First-principles data

At the r2SCAN level, an O atom (bonded to 1 Ga and 3 Zn; 2.84 Å from the defect) at an O vacancy holding one H (charge +1; as H on metal; the missing O was bonded to 2 Ga and 2 Zn; nearest metals Zn at 1.9 Å, Ga at 1.9 Å, Zn at 2.4 Å, Ga at 2.4 Å and Zn at 3.4 Å) in amorphous oxide of Ga and Zn in the atomic ratio 2:1 (remark: not checked against measurements; a learned potential made the glass; without the cell's charged background, about 0.2 eV higher per unit of positive charge; with the core hole its sign may differ) shows an initial-state O 1s binding-energy shift (relative to its element's mean in the defect-free film) of 0.23 eV and an initial-state O 1s binding-energy shift (relative to the same atom without the defect) of 0.26 eV.